Simulation summary

When a surface Ge atom (bonded to H and 2 Ge, and to Cl of the adsorbate; level with the adsorbate-free surface's top heavy atom; one of 2 alike) beside reacted Cl2 (split into 2 × Cl (on Ge)) on H-terminated Ge(100)-(2×1) (one H per dimer atom) (adsorption density 0.78 nm⁻²) is calculated with r²SCAN ΔSCF on r²SCAN+rVV10 geometries (remark: a 3p hole stands in for the 3d one; other products may be lower), the EB(Ge 3d5/2) (adsorbate-free surface E_vac = 0, calibrated to one experimental line) is 34.40 eV, the EB(Ge 3d5/2) − EB(substrate Ge 3d5/2) is 0.74 eV, the initial-state contribution to the substrate-referenced germanium 3d5/2 binding-energy shift is 0.32 eV and the final-state contribution to the Ge 3d5/2 core-level shift relative to the substrate peak is 0.42 eV.

We ran r²SCAN ΔSCF on r²SCAN+rVV10 geometries on a surface Ge atom (bonded to 2 Cl, Si and Ge; 2.1 Å below the adsorbate-free surface's top heavy atom) beside intact adsorbed O2 on (2×1)-reconstructed Si0.5Ge0.5(100) with each dimer atom capped by a single Cl (adsorption density 0.82 nm⁻²) (remark: one random arrangement of the alloy; a 3p hole stands in for the 3d one; at best metastable, as a reacted form is lower; a bond of the surface opens; less sure, as electrons probably drifted into a level that the hole pulls down) and found that its EB(Ge 3d5/2) (adsorbate-free surface E_vac = 0, calibrated to one experimental line) is 36.52 eV, its EB(Ge 3d5/2) − EB(substrate Ge 3d5/2) is 1.54 eV and its final-state contribution to the Ge 3d5/2 core-level shift relative to the substrate peak is 0.04 eV.